Crystal & Symmetry & System & Method & Remark & m$_e$* [mₑ] \\
\hline
Sc$_4$N$_2$Se$_3$ & C2/m & - & r2SCAN+SOC & - & 0.81 \\
Na$_3$Tl$_2$Br$_5$ & C2/m & - & rev-vdW-DF2 & - & 0.64 \\
HgZn2SSe2 & Imm2 & - & GGA-PBEsol & - & 0.05 \\
Rb$_6$BiAsS$_8$ & P$\bar{4}$3m & - & GGA-PBEsol & - & 0.69 \\
MnBe5Te6 & Cm & - & GGA-PBEsol & doubtful & 0.94 \\
Na4Lu4SeS7 & R3m & - & GGA-PBEsol & - & 0.48 \\
RbNbI4Cl2 & P-1 & - & AM05 & doubtful & 0.93 \\
YAlCO & R-3m & - & N12 & - & 0.37 \\
Ge$_2$O$_3$ & R$\bar{3}$ & - & r2SCAN+rVV10 & - & 1.15 \\
ordered In$_{0.75}$Ga$_{0.25}$Te$_{0.5}$S$_{0.5}$ & Pm & - & r2SCAN+D3(BJ) & - & 0.16 \\
Mg2Zn3S2O3 & P1 & - & GGA-PBEsol & - & 0.21 \\
BeTlSbCl6 & P3 & sheet, 1 layer & rev-vdW-DF2 & doubtful & 2.52 \\
scheelite-type SrMoO$_4$ & - & - & r²SCAN & - & 2.48 \\
Sn$_4$PtS$_3$Se$_7$ & Cm & 2D form, 2-layer-thick film & r2SCAN+rVV10 & doubtful & 0.65 \\
Mg$_2$CdSe$_2$Te & Cmc2$_1$ & - & r²SCAN & - & 0.19 \\
Fr$_3$KBr$_2$Cl$_2$ & Cmmm & - & r²SCAN & - & 0.37 \\
Mo3SeS3Te2 & Cm & - & rVV10 & doubtful & 0.68 \\
BaSrCaPbSe$_4$ & P2/m & - & GGA-PBEsol & doubtful & 0.44 \\
Zn2In2O5 & R3m & - & r2SCAN+D3(BJ)-ATM & - & 0.19 \\
Lu$_3$InS$_6$ & R$\bar{3}$ & - & r²SCAN & - & 0.74 \\
ordered In$_{0.75}$Ga$_{0.25}$Te$_{0.125}$Se$_{0.875}$ & Cm & - & r2SCAN+D4+SOC & - & 0.13 \\
LaLu$_2$AlO$_6$ & Pmn2$_1$ & - & GGA-PBEsol & - & 0.43 \\
ordered ReS0.5Se0.5Te & P-1 & - & optB88-vdW & - & 1.43 \\
Mg$_2$MnSe$_3$ & Imm2 & - & GGA-PBEsol & not the ground state & 1.78 \\